DFT results

Na at the Ti position (Na_{Ti}) (3-fold site) in AlTi3C2 MAX phase (1 in 24) was studied in r²SCAN, where its DOS within ~0.4 eV of EF equals 0.353 states/eV per atom.

Pt substituting for Hf in rock-salt HfC (Fm-3m) (1 in 16) was studied in HSE12s, where its DOS within ~0.4 eV of EF equals 0.088 states/eV per atom.